First-principles data

r2SCAN predicts that Li5Rh3In8 (Pm-3m) has a formation enthalpy of -0.44 eV atom⁻¹.

r2SCAN predicts that LuW2Mo (No. 129) has an atomic volume of 18.4 Å³/atom.

HSE06 predicts that SrScAlO4 (No. 62) has a static dielectric constant κ of 17.1.

r2SCAN predicts that Sc9Ti2Ta2C11 (No. 1) (remark: the magnetic order is undecided) has a maximum atomic magnetic moment μ_max of 0.04 μB, a magnetization of 0.04 T and an abs(P(EF)) of 53 %.